Simulation summary

Mo2SeTe3 (space group P3m1, No. 156) | HSE06@PBE | calculated lowest direct band-gap energy E_dir: 1.446 eV